Computed values

Q: What does HSE06 ΔSCF on r²SCAN+rVV10 geometries give for a surface Hf atom (bonded to 6 O, and to Cl of the adsorbate; 1.9 Å below the adsorbate-free surface's top heavy atom; one of 2 alike) beside intact adsorbed BCl3 on hydroxylated m-HfO2(-111) with terminal and bridging OH coverages of 2.3 and 2.3 nm⁻² (adsorbed at an areal density of 0.76/nm²) (remark: its lab check passed, but had no case like this; a bond of the surface opens; less sure for a transition metal in a compound)?
A: The Hf 4f7/2 binding energy shift relative to the substrate peak is 0.09 eV.